Formula; Space group; Case; Theory; Calculated bandgap [eV]; measured
Ba2GaO6Ta; No. 225; -; evGW@r2SCAN; 6.28; -
YScGaN3; P3m1; -; HSE06 hybrid DFT; 1.82; -
AlBr5H2; No. 1; -; rev-vdW-DF2; 4.10; -
PtS; No. 160; -; HISS; 0.00; PtS (P42/mmc): band gap = 0.64 eV (thermal gap)
Sc6Al2CN; Fm-3m; -2.4% uniaxial strain along [111]; DFT (PBEsol); 0.00; -
HgPb2Te6Zn3; No. 156; -; GLLB-SC; 0.89; -
OPoSr2; No. 129; -; RS-DDH; 2.96; -
C3MoW2; No. 8; -; optB86b-vdW; 0.00; -
BiCsNa2; No. 59; under 1.5 GPa pressure; OFR2; 0.70; -
Mo3Rh; Pm-3n; -; r2SCAN+SOC; 0.00; -
WPd2Ag; P4/mmm; -; HSE06 hybrid DFT; 0.00; -
Mg3Te4Zn; No. 215; under biaxial strain of +1.5% in the (111) plane; HISS; 2.94; -